Simulation summary

[r²SCAN] monoclinic ordered Si0.5Ge0.5O2 (Cc), under biaxial strain of -0.8% in the (001) plane: volume = 15.3 Å³ per atom
[HSE12s] Ru2Ni3Ag (P4/mmm): density of states within about 0.2 eV of the Fermi level = 0.705 states/eV per atom, shear modulus (Hill average) = 87.32 GPa, Young's modulus (Hill average) = 229.5 GPa, elastic constant C11 = 330.8 GPa, elastic constant C12 = 159.7 GPa, elastic constant C13 = 156.7 GPa
[Stillinger-Weber (force field)] rhombohedral ordered ZnSe0.6Te0.4 (R3m): elastic constant C44 = 26.41 GPa, Poisson's ratio (Hill average) = 0.317, longitudinal speed of sound in a polycrystal = 4.734 km/s, transverse speed of sound in a polycrystal = 2.452 km/s, elastic Debye temperature = 279.1 K
[r2SCAN+D3(BJ)] CO2 phase I, at 4 GPa: lowest optical phonon at the zone centre (negative if imaginary) = 109.0 cm⁻¹
[HSE] triclinic KB3S5 (P1), +2.4% axial strain along [010] at fixed cross-section: computed smallest direct gap = 3.655 eV, energy relative to the unstrained cell = 5.028 meV/atom, uniaxial stress, positive in tension = 3.065 GPa
[GGA-PBEsol] tetragonal GeSi2 (I4_1/amd), at 0.5 GPa (remark: without LO-TO splitting): top optical phonon = 485 cm⁻¹
[GGA-PBEsol] tetragonal Cs2ZnCl4 (I4/mmm): energy of formation = -1.70 eV per atom [experimental value: Cs2ZnCl4 (Pnma): formation enthalpy -1340.5 kJ/mol (298.2 K, solution calorimetry)]
[SCAN+rVV10] trigonal Ge3STe5 (P3m1) (remark: doubtful): density of states within about 0.2 eV of the Fermi level = 0.411 states/eV per atom